Calculated properties

With transition-state theory on HSE06-D3(BJ)//r2SCAN+rVV10, we obtain for the reaction O-H* + HfCp(NMe2)3 → O-Hf(C5H5)(NMe2)2* + HNMe2 (HfCp(NMe2)3 = (cyclopentadienyl)tris(dimethylamido)hafnium) at a full inhibitor layer of 1,2,4-triazole (bound by triazole + OH* → C2H2N3* + H2O; 4.2 per nm²) on amorphous HfO2 with 6.7 OH per nm² (1.19 nm² cell, gas at 10 Pa) (remark: not checked against measurements; a surface atom is drawn up, over an unknown barrier; from a constrained structure, not a true saddle; one patch of a glass that a learned potential made; with estimated vibrations) a log10 of the net rate per site in s⁻¹, ignoring competing reactions (150 °C) of -26.8, a log10 of the net rate per site in s⁻¹, ignoring competing reactions (250 °C) of -23.0 and a log10 of the net rate per site in s⁻¹, ignoring competing reactions (350 °C) of -20.5. Calculations on the reaction Mo(NMe2)4 → C8H23MoN4* + H* (by C-H scission; Mo(NMe2)4 = tetrakis(dimethylamido)molybdenum) at a full inhibitor layer of butanethiol (bound by BuSH → C4H9S* + ½ H2; 6.1 per nm²), less one molecule per cell, on clean tungsten (110) surface (surface cell area 1.48 nm², p = 10 Pa) with transition-state theory on rev-vdW-DF2//r2SCAN+rVV10 (remark: not checked against measurements; from a constrained structure, not a true saddle; the final products' energy is unknown; the reference layer relaxed to a lower form; with estimated vibrations) yield a log10 of the net rate per site in s⁻¹, ignoring competing reactions (150 °C) of -53.1, a log10 of the net rate per site in s⁻¹, ignoring competing reactions (250 °C) of -44.1 and a log10 of the net rate per site in s⁻¹, ignoring competing reactions (350 °C) of -38.0. With transition-state theory on optB88-vdW//r2SCAN+rVV10, we obtain for the reaction O-[C6H15Si]* + Ru(EtCp)2 → O-Ru(EtCp)* + [C6H15Si]EtCp (Ru(EtCp)2 = bis(ethylcyclopentadienyl)ruthenium) at a full inhibitor layer of (tert-butyl)(dimethylamino)dimethylsilane (bound by SiMe2(tBu)(NMe2) + H* → SiC6H15* + C2H7N; 2.1 per nm²) on amorphous SiO₂ surface with an OH density of 4.1 nm⁻² (surface cell area 1.45 nm², p = 10 Pa) (remark: not checked against measurements; from a constrained structure, not a true saddle; one patch of a glass that a learned potential made; the final products' energy is unknown; the slab has a lower form; with estimated vibrations) a log10 of the net rate per site in s⁻¹, ignoring competing reactions (150 °C) of -64.5, a log10 of the net rate per site in s⁻¹, ignoring competing reactions (250 °C) of -52.9 and a log10 of the net rate per site in s⁻¹, ignoring competing reactions (350 °C) of -44.9. With transition-state theory on rev-vdW-DF2//r2SCAN+rVV10, we obtain for the reaction 2 C8H17S* → C16H34S* + S* at a full inhibitor layer of 1-octanethiol (bound by OctSH → C8H17S* + ½ H2; 5.6 per nm²) on bare TiN(100) (1.78 nm² cell) (remark: r2SCAN+rVV10 missed its lab check on layers' densities and losses; a higher saddle may lie on the way; other bonds change too; the product can fall back, so it assumes a further step that takes 1 s; the products may lie far above their lowest places; with estimated vibrations) a log10 of the net rate per site in s⁻¹, ignoring competing reactions (150 °C) of -9.2, a log10 of the net rate per site in s⁻¹, ignoring competing reactions (250 °C) of -7.4, a log10 of the net rate per site in s⁻¹, ignoring competing reactions (350 °C) of -6.2 and a log10 of the net rate per site in s⁻¹, ignoring competing reactions (450 °C) of -5.3. With transition-state theory on r2SCAN+rVV10, we obtain for the reaction O-[C4H12NSi]* + MoO2(acac)2 → O-MoO(acac)2(O[C4H12NSi])* (MoO2(acac)2 = bis(acetylacetonato)dioxomolybdenum) at a full inhibitor layer of bis(dimethylamino)dimethylsilane (bound by SiMe2(NMe2)2 + H* → SiC4H12N* + C2H7N; 1.8 per nm²) on amorphous Al2O3 with 7.2 OH per nm² (1.11 nm² cell, gas at 10 Pa) (remark: not checked against measurements; crowded by its periodic images; one patch of a glass that a learned potential made; the slab has a lower form; with estimated vibrations) a log10 of the net rate per site in s⁻¹, ignoring competing reactions (150 °C) of -25.9, a log10 of the net rate per site in s⁻¹, ignoring competing reactions (250 °C) of -21.9 and a log10 of the net rate per site in s⁻¹, ignoring competing reactions (350 °C) of -19.1. Calculations on the reaction CCTBA → C12H9Co2O6* + H* (by C-H scission; CCTBA = dicobalt hexacarbonyl tert-butylacetylene) on clean cobalt (0001) surface (surface cell area 1.47 nm², p = 10 Pa) with transition-state theory on r2SCAN+rVV10 (remark: this method missed its lab check on sticking probabilities; with estimated vibrations) yield a log10 of the net rate per site in s⁻¹, ignoring competing reactions (150 °C) of 4.1, a log10 of the net rate per site in s⁻¹, ignoring competing reactions (250 °C) of 4.1, a log10 of the net rate per site in s⁻¹, ignoring competing reactions (350 °C) of 4.0 and a log10 of the net rate per site in s⁻¹, ignoring competing reactions (450 °C) of 4.0. Calculations on the reaction Ru(tmm)(CO)3 → Ru(tmm)(CO)2* + CO* (Ru(tmm)(CO)3 = tricarbonyl(trimethylenemethane)ruthenium) at a full inhibitor layer of butyl(dimethylamino)dimethylsilane (bound by SiMe2(nBu)(NMe2) → SiC8H20N* + ½ H2; 1.3 per nm²), less one molecule per cell, on clean copper (111) surface (surface cell area 1.48 nm², p = 10 Pa) with transition-state theory on optB88-vdW//r2SCAN+rVV10 (remark: not checked against measurements; the product can fall back, so it assumes a further step that takes 1 s; with estimated vibrations) yield a log10 of the net rate per site in s⁻¹, ignoring competing reactions (150 °C) of 0.4, a log10 of the net rate per site in s⁻¹, ignoring competing reactions (250 °C) of -1.8 and a log10 of the net rate per site in s⁻¹, ignoring competing reactions (350 °C) of -3.6. Calculations on the reaction Mo(NtBu)2(NMe2)* + H2 → MoH(NtBu)(NHtBu)(NMe2)* on amorphous Ta2O5 with 4.7 OH per nm², carrying the product of O-H* + Mo(NtBu)2(NMe2)2 → O-Mo(NtBu)2(NMe2)* + HNMe2 (1.27 nm² cell, gas at 10 Pa) with transition-state theory on optB88-vdW//r2SCAN+rVV10 (remark: not checked against measurements; one patch of a glass that a learned potential made; the product can fall back, so it assumes a further step that takes 1 s; the reference surface relaxed to a lower form; the slab has a lower form; with estimated vibrations) yield a log10 of the net rate per site in s⁻¹, ignoring competing reactions (150 °C) of -15.2, a log10 of the net rate per site in s⁻¹, ignoring competing reactions (250 °C) of -12.2, a log10 of the net rate per site in s⁻¹, ignoring competing reactions (350 °C) of -11.9 and a log10 of the net rate per site in s⁻¹, ignoring competing reactions (450 °C) of -11.9. Calculations on the reaction O-H* + Ru(dmbd)(CO)3 → O-Ru(CO)3(dmbd·H)* (Ru(dmbd)(CO)3 = tricarbonyl(2,3-dimethylbutadiene)ruthenium) on OH-terminated hexagonal La₂O₃(0001) at a coverage of 10.0 OH nm⁻² (surface cell area 1.20 nm², p = 10 Pa) with transition-state theory on rev-vdW-DF2//r2SCAN+rVV10 (remark: this method missed its lab check on sticking probabilities; a lower path may exist; other bonds change too; the product can fall back, so it assumes a further step that takes 1 s; the slab has a lower form; the surface has many forms, and lower ones may exist; with estimated vibrations) yield a log10 of the net rate per site in s⁻¹, ignoring competing reactions (150 °C) of -24.5, a log10 of the net rate per site in s⁻¹, ignoring competing reactions (250 °C) of -23.0, a log10 of the net rate per site in s⁻¹, ignoring competing reactions (350 °C) of -22.0 and a log10 of the net rate per site in s⁻¹, ignoring competing reactions (450 °C) of -21.2. Calculations on the reaction N-H* + RuCp2 → N-Ru(C5H5)* + CpH (RuCp2 = bis(cyclopentadienyl)ruthenium) on β-Si3N4(0001) with 6.0 Si-H and 6.0 NH per nm² (1.50 nm² cell, gas at 10 Pa) with transition-state theory on ωB97M-V//r2SCAN+rVV10 (remark: r2SCAN+rVV10 missed its lab check on sticking probabilities; other bonds change too; with estimated vibrations) yield a log10 of the net rate per site in s⁻¹, ignoring competing reactions (150 °C) of -34.1, a log10 of the net rate per site in s⁻¹, ignoring competing reactions (250 °C) of -27.4, a log10 of the net rate per site in s⁻¹, ignoring competing reactions (350 °C) of -22.9 and a log10 of the net rate per site in s⁻¹, ignoring competing reactions (450 °C) of -19.6. With transition-state theory on r2SCAN+rVV10, we obtain for the reaction Ge-H* + Hf(NEtMe)4 → Ge-Hf(NEtMe)3* + HNEtMe (Hf(NEtMe)4 = tetrakis(ethylmethylamido)hafnium) on Si₀.₅Ge₀.₅(100)-(2×1) with the dangling bond of each dimer atom saturated by one H (surface cell area 1.22 nm², p = 10 Pa) (remark: this method missed its lab check on sticking probabilities; crowded by its periodic images; one random arrangement of the alloy) a log10 of the net rate per site in s⁻¹, ignoring competing reactions (150 °C) of 2.7, a log10 of the net rate per site in s⁻¹, ignoring competing reactions (250 °C) of 1.7, a log10 of the net rate per site in s⁻¹, ignoring competing reactions (350 °C) of 1.0 and a log10 of the net rate per site in s⁻¹, ignoring competing reactions (450 °C) of 0.6. Calculations on the reaction Zr(NMe2)4 → Zr(NMe2)3* + NMe2* (Zr(NMe2)4 = tetrakis(dimethylamido)zirconium) at a full inhibitor layer of butanethiol (bound by BuSH + OH* → C4H9S* + H2O; 3.0 per nm²), less one molecule per cell, on hydroxylated monoclinic ZrO₂ (1̄11) surface with a bridging OH density of 4.5 nm⁻² (surface cell area 1.33 nm², p = 10 Pa) with transition-state theory on optB88-vdW//r2SCAN+rVV10 (remark: not checked against measurements; a lower path may exist; from a constrained structure, not a true saddle; in the adsorbed product the ligand only bridges to the surface; the product can fall back, so it assumes a further step that takes 1 s; the rate leaves out the wait in a deeper state, so may be far too fast; the top may be a constrained point on the way into the layer; the top of the way in, as none of the reaction's own was located; with estimated vibrations) yield a log10 of the net rate per site in s⁻¹, ignoring competing reactions (150 °C) of 1.3, a log10 of the net rate per site in s⁻¹, ignoring competing reactions (250 °C) of -2.9 and a log10 of the net rate per site in s⁻¹, ignoring competing reactions (350 °C) of -5.9. Calculations on the reaction InCp → C5H4In* + H* (by C-H scission; InCp = (cyclopentadienyl)indium) at a full inhibitor layer of (dimethylamino)trimethylsilane (bound by SiMe3(NMe2) → SiC5H14N* + ½ H2; 2.0 per nm²) on clean molybdenum (110) surface (surface cell area 1.54 nm², p = 10 Pa) with transition-state theory on r2SCAN+rVV10 (remark: not checked against measurements; a higher saddle may lie on the way; from a constrained structure, not a true saddle; the inhibitors move aside, over an unknown barrier; the top may be a constrained point on the way into the layer; with estimated vibrations) yield a log10 of the net rate per site in s⁻¹, ignoring competing reactions (150 °C) of -1.0, a log10 of the net rate per site in s⁻¹, ignoring competing reactions (250 °C) of -0.9 and a log10 of the net rate per site in s⁻¹, ignoring competing reactions (350 °C) of -0.7. Calculations on the reaction [C2H5O]* + MoO2Cl2 → Cl* + [C2H5O]MoO2Cl at a full inhibitor layer of ethanol (bound by EtOH + OH* → C2H5O* + H2O; 3.4 per nm²) on amorphous MoO3 with 4.1 OH per nm² (a model of molybdenum's native oxide) (1.46 nm² cell, gas at 10 Pa) with transition-state theory on ωB97M-V//r2SCAN+rVV10 (remark: not checked against measurements; a structure isn't fully relaxed; from a constrained structure, not a true saddle; one patch of a glass that a learned potential made; with estimated vibrations) yield a log10 of the net rate per site in s⁻¹, ignoring competing reactions (250 °C) of 2.1, a log10 of the net rate per site in s⁻¹, ignoring competing reactions (400 °C) of 1.5 and a log10 of the net rate per site in s⁻¹, ignoring competing reactions (550 °C) of 1.0. Calculations on the reaction [C4H9S]* + Ru(EtCp)2 → EtCp* + [C4H9S]Ru(EtCp) (Ru(EtCp)2 = bis(ethylcyclopentadienyl)ruthenium) at a full inhibitor layer of butanethiol (bound by BuSH → C4H9S* + H*; 4.4 per nm²), less one molecule per cell, on clean NiSi(010) facet (space group No. 62 in the Pnma setting, shortest lattice vector b) (surface cell area 1.13 nm², p = 10 Pa) with transition-state theory on r2SCAN+rVV10 (remark: not checked against measurements; from a constrained structure, not a true saddle; the reference layer relaxed to a lower form; the slab has a lower form; with estimated vibrations) yield a log10 of the net rate per site in s⁻¹, ignoring competing reactions (150 °C) of -35.3, a log10 of the net rate per site in s⁻¹, ignoring competing reactions (250 °C) of -28.9 and a log10 of the net rate per site in s⁻¹, ignoring competing reactions (350 °C) of -24.4. With transition-state theory on optB88-vdW//r2SCAN+rVV10, we obtain for the reaction Hf(NMe2)4 → Hf(NMe2)3* + NMe2* (Hf(NMe2)4 = tetrakis(dimethylamido)hafnium) at a full inhibitor layer of 1-hexene (bound by BuCHCH2 → C6H11* + ½ H2; 4.4 per nm²) on clean ruthenium (0001) surface (surface cell area 1.57 nm², p = 10 Pa) (remark: not checked against measurements; from a constrained structure, not a true saddle; the final products' energy is unknown; with estimated vibrations) a log10 of the net rate per site in s⁻¹, ignoring competing reactions (150 °C) of -48.4, a log10 of the net rate per site in s⁻¹, ignoring competing reactions (250 °C) of -40.4 and a log10 of the net rate per site in s⁻¹, ignoring competing reactions (350 °C) of -35.0.